| Compound | Space group | System | Functional | Remark | Isotropic hf interaction constant a of ⁶⁹Ga [MHz] | Axial hyperfine coupling constant b of ⁶⁹Ga (with A∥ = a + 2b) [MHz] |
|---|---|---|---|---|---|---|
| wurtzite gallium nitride | - | pair made of a lithium-for-gallium substitution and an aluminum-for-gallium substitution (Li_Ga–Al_Ga), charge -1, spin 1/2, about C1 symmetry, nucleus: Ga with 4 N at 1.93 to 1.96 Å, 1.94 Å from the atom with the most spin, the lower in isotropic coupling's size of 2 such | DD-PBE0 on HSE06 geometries | the isotropic part lacks core polarization | -88.4 | 0.58 |
| zinc-blende GaP | F-43m | Si on Ga's site next to Si on Ga's site, charge +1, spin 1/2, about C2v symmetry, nucleus: Ga with 4 P at 2.34 to 2.37 Å, 3.86 Å from the atom with the most spin, mean of 2 alike | PBEsol on HSE06 geometries | the isotropic part lacks core polarization | 221 | 7.36 |
| β-gallium oxide | C2/m, No. 12 | pair made of a titanium-for-gallium substitution and an aluminum-for-gallium substitution (Ti_Ga–Al_Ga), charge 0, spin 1/2, on the Ga site with 6 O at a mean 2.00 Å and the Ga site with 6 O at a mean 2.00 Å, about C1 symmetry, nucleus: Ga with 4 O at 1.83 to 1.86 Å, 3.46 Å from the atom with the most spin | r2SCAN on HSE06 geometries | rough, as it's sensitive to the k-mesh; the isotropic part lacks core polarization; in a test radical the isotropic part was over 25% off the all-electron value | 5.24 | 0.50 |